Simulation summary

## AuIn8Y2 in Cmmm, No. 65, neutral Au-on-Y antisite defect (Au_Y), supercell size: 33 atoms, reference: pure elements
r²SCAN results
formation enthalpy: 2.05 eV

## TiCo2Ge in Fm-3m, (110) surface, 6.1 Å film
GGA-PBEsol results
E_surf: 1.93 J m⁻²

## scandium tantalate (ScTaO4) in P2/m, No. 10, two-dimensional crystal, 3L
HSE06+D3(BJ) results
freestanding-film absorptance A(589 nm): 0.000 %
freestanding-film absorptance A(193 nm): 24.38 %

## Cd3S2SeTe3Zn3 in Pm, No. 6
r²SCAN results
ρ: 5.355 g/cm³
nearest-neighbor distance averaged over all atoms: 2.508 Å
unit-cell edge length a: 7.375 Å
unit-cell edge length b: 4.266 Å
c lattice constant: 10.44 Å
cell angle beta (conventional cell): 90.16 deg

## Ga3Zn3Zr2 in Pmmm, No. 47, neutral Zn vacancy (V_Zn) (site 1 of 3), periodic cell with 32 atoms
r²SCAN results
density of electronic states g(E) within roughly 0.4 eV on either side of the Fermi level: 0.301 states/eV per atom

## In2NP in P3m1, No. 156, As atom occupying a N lattice site (As_N) (site 1 of 3), 1 out of 9
r²SCAN results
substitution energy: -1.05 eV

## AuGaSe2 in I-42m, No. 121
GGA-PBEsol results
mh* (harmonic average over directions): 0.500 mₑ
polycrystalline shear modulus in the Voigt-Reuss-Hill approximation: 9.30 GPa
isotropic Young's modulus in the Voigt–Reuss–Hill (VRH) scheme: 25.25 GPa
c11: 54.17 GPa
c12: 47.66 GPa

## MgN6Sc5 in C2/m, No. 12
GGA-PBEsol results
lowest optical-branch frequency at the BZ center (negative for an imaginary mode): 218.3 cm⁻¹

## Br4Cs2F2Ta in C2/m, No. 12
r²SCAN results
unit-cell edge length a: 10.17 Å
unit-cell edge length b: 10.86 Å
c lattice constant: 7.383 Å
ρ: 4.436 g/cm³
nearest-neighbor distance averaged over all atoms: 2.529 Å
cell angle beta (conventional cell): 132.4 deg

## Zr6CoSe2 in P31m, neutral Co-on-Zr antisite (14-fold site), 27-atom cell
GGA-PBEsol results
density of electronic states g(E) within roughly 0.4 eV on either side of the Fermi level: 0.759 states/eV per atom
spin polarization around the Fermi energy: -3.91 %
net μ_spin per cell: 0.596 μB
largest single-site spin moment (m_max): 0.646 μB

## Ca2SrTe3 in P-3m1, No. 164
HSE results
unit-cell edge length a: 4.585 Å
c lattice constant: 11.23 Å
ρ: 4.471 g/cm³
nearest-neighbor distance averaged over all atoms: 3.223 Å
shortest nearest-neighbor distance: 3.204 Å

## O8Se3Te in Pm, No. 6
HSE06+D3 results
onset of the high-absorption region (α ≥ 10/μm): 5.412 eV
reflectance (589 nm): 10.43 %
index of refraction at 589 nm: 1.954
absorption index k at 589 nm: 0.000
index of refraction at 193 nm: 2.539
absorption index k at 193 nm: 0.918